{"compound": "LiIn3Sb2Te2", "space_group": "P-4m2", "method": "B3LYP", "calculated band gap Eg [eV]": 1.26}
{"compound": "CrHfF6", "space_group": "I4/mmm", "system": "spins ferromagnetic", "method": "HSE06", "calculated band gap Eg [eV]": 3.80}
{"compound": "Mg2ScPd9", "space_group": "R-3m", "system": "at 8 GPa", "method": "SOGGA11", "calculated band gap Eg [eV]": 0.00}
{"compound": "Sc3SbSe2Te4", "space_group": "Pm", "method": "HSE06+D3", "calculated band gap Eg [eV]": 1.26}
{"compound": "Zn2Cd2SeTe3", "space_group": "Amm2", "method": "r2SCANh", "calculated band gap Eg [eV]": 1.46}
{"compound": "Lu3ScSb4", "space_group": "Pm-3m", "method": "HSE06", "calculated band gap Eg [eV]": 0.00}
{"compound": "Ge2SnC2", "space_group": "Imm2", "method": "r2SCAN+rVV10", "calculated band gap Eg [eV]": 0.00}
{"compound": "Sn2CdBr6", "space_group": "P-31m", "method": "LDA", "calculated band gap Eg [eV]": 2.04}